Crystal & Space group & System & Method & Result \\
\hline
Zr$_2$PtZn(110) surface & P4mm, #99 & 4.7 Å thick film & DFT (PBE) & N(E) within ~0.2 eV of E$_F$ 0.868 states/eV per atom \\
Cu3Ni & - & (111) film, about 8 Å thick & DFT (PBE) & calculated E$_g$ 0.0 eV \\
Co$_4$SiGe$_3$ & R3, #146 & - & DFT-LDA & calculated energy separation between the highest filled and lowest empty states 0.000 eV \\
Sn$_2$S$_3$Se & Pm, #6 & sheet, 2L & PBE+D3(BJ) & average nearest-neighbor distance ⟨d$_{NN}$⟩ 2.606 angstrom; thickness d from the bottommost to the topmost atom 9.066 angstrom; average interlayer spacing 5.845 angstrom \\